DFT results

GGA-PBEsol run on tetragonal tungsten sulfide (WS₃) (P4/ncc, no. 130) finished: electron band mass = 0.39 m₀
GFN1-xTB (tight binding) run on GeBi4Te7 (P-3m1) finished: mean atomic volume = 29 Å3/atom
GGA-PBEsol run on trigonal intermetallic RuCo (P3m1, no. 156), +2% biaxial strain in the (0001) plane finished: mean atomic volume = 12 Å3/atom
CHGNet 0.3.0 (machine-learned potential) run on Ruddlesden-Popper Sr2SnO4 (I4/mmm), +2% biaxial strain in the (001) plane, other dimensions held finished: E(ε) − E(0) = 7.718 meV per atom, average in-plane stress (tensile positive) = 3.760 GPa
PET-OMat-S (machine-learned potential) run on Ge3Si3N8 (P-6) finished: formation enthalpy = -0.6 eV atom⁻¹
PET-OMAD-S (machine-learned potential) run on monoclinic WSi₃O₈ (C2, no. 5), -2% uniaxial strain along [001] finished: mean atomic volume = 16 Å3/atom
GGA-PBEsol run on rock-salt CrN (remark: not the ground state) finished: magnetization M = 0.9 μB per atom
HSE06@PBE run on AgTlI2 (P4/mmm), on the lattice of KTlI2 finished: calculated bandgap energy = 1.8 eV